First-principles data

MoNiP [Pnma, #62] by r²SCAN (remark: metallic, and in good metals electrons carry most of the heat) -> bulk over shear modulus 3.25, longitudinal sound speed 6.49 km/s, transverse sound speed 3.03 km/s, mean sound speed 3.41 km/s, Debye temperature 442 K, minimum lattice thermal conductivity 1.3 W/(m K)
VNiZn [Pmmn, #59] by r²SCAN (remark: metallic, and in good metals electrons carry most of the heat) -> bulk over shear modulus 2.71, longitudinal sound speed 5.51 km/s, transverse sound speed 2.74 km/s, mean sound speed 3.08 km/s, Debye temperature 396 K, minimum lattice thermal conductivity 1.1 W/(m K)